First-principles data

bare (110) face of tungsten, reaction HfCp(OMe)3 → C8H13HfO3* + H* (by C-H scission; HfCp(OMe)3 = (cyclopentadienyl)trimethoxohafnium) at a full inhibitor layer of butanethiol (bound by BuSH → C4H9S* + ½ H2; 6.1 per nm²), less one molecule per cell,, 1.48 nm² cell / rev-vdW-DF2//r2SCAN+rVV10 (remark: not checked against measurements; the inhibitors move aside, over an unknown barrier; the reference layer relaxed to a lower form) / reaction energy before product desorption, relative to the separated reactants: 0.82 eV